Calculated properties

HgIn2Se3S (R-3m) by r2SCAN+rVV10 → magnetization M 0.00 Bohr magnetons per atom
wakefieldite (VYO4) by r2SCAN+U → magnetization M 0.00 Bohr magnetons per atom
BiHgF8 (P-1) by HSE06+D3 → magnetization M 0.00 Bohr magnetons per atom
InSc2Au2AgO6 (C2/m, monoclinic) by DFT (r2SCAN) → magnetization M 0.00 Bohr magnetons per atom
SiTeSe (I2_12_12_1, orthorhombic) by r2SCAN+rVV10 → magnetization M 0.00 Bohr magnetons per atom
YAgF4 (P3) by DFT (r2SCAN) → magnetization M 0.00 Bohr magnetons per atom
HfTa2C3 (Cmcm) by DFT (r2SCAN) → magnetization M 0.00 Bohr magnetons per atom
LiMg2IrAg2 (P-3m1) by DFT (r2SCAN) → magnetization M 0.00 Bohr magnetons per atom
LaNaSiO4 (Pnma, orthorhombic) by DFT (r2SCAN) → magnetization M 0.00 Bohr magnetons per atom
Ag6Cu44KCs2 (P-3m1, trigonal) by DFT (r2SCAN) → magnetization M 0.00 Bohr magnetons per atom
SmTlS2 (R-3m, rhombohedral) by r2SCAN+rVV10 (remark: 4f moments left out) → magnetization M 0.00 Bohr magnetons per atom
Ba3Ti3O12B2 (P31m, trigonal) by DFT (r2SCAN) → magnetization M 0.00 Bohr magnetons per atom